Computed values

With mBEEF, we obtain for the Mn-Co compound Mn3Co in #221 (remark: doubtful) an electronic density of states near the Fermi level (within about 0.2 eV) of 1.190 states/eV per atom and a Fermi velocity averaged over the Fermi surface of 3.243 10⁵ m/s.